With rev-vdW-DF2, we obtain for a freestanding sheet of hexagonal BP [P63/mmc] (1 layer) an ionization potential of 5.3 eV. Calculations on Mn substituting for Ru in RuNiAl6 [P-6m2] (1 in 4) with LDA yield an a-axis length of 4.158 angstrom, a cell length c of 7.627 angstrom, a ⟨d⟩ from the doped site to its 11 NNs of 2.564 angstrom and a volumetric strain based on volume per atom of -0.901 %. Calculations on the neutral silicon vacancy (site 4 of 5) in monoclinic CSi5 [C2/m] (24-atom cell, C-rich) with RPBE yield an E_form of 2.4 eV. Calculations on a sheet of WMo3S8 [Cm] (2 layers) with LDA (remark: doubtful) yield an ionization potential of 5.6 eV. Calculations on a molybdenum-for-titanium substitution in rhombohedral H4NbTi [R-3m] (1 in 4) with GGA-PBEsol yield an a-axis length of 3.144 angstrom, a cell length c of 15.41 angstrom, a ⟨d⟩ from the doped site to its 8 NNs of 1.896 angstrom and a volumetric strain based on volume per atom of -0.204 %. Calculations on a neutral Al vacancy in InAlAsSb [P2221] (32-atom cell, from the pure elements) with MACE-MPA-0 (machine-learned potential) yield an E_form of 1.7 eV. Calculations on tetragonal Cu2PbS4Zn(100) surface [I-4] (8.3 Å film) with GGA-PBE yield a nearest-neighbor distance averaged over all atoms of 2.316 angstrom, a distance between the top and bottom atomic planes of the slab of 7.676 angstrom and a closest atom–atom distance of 2.124 angstrom. With HSE, we obtain for a freestanding sheet of 3R-MoS2 (3 layers) (remark: doubtful) an EA of 4.3 eV. In experiments on MoS2 (P63/mmc), the electron affinity is 4 eV.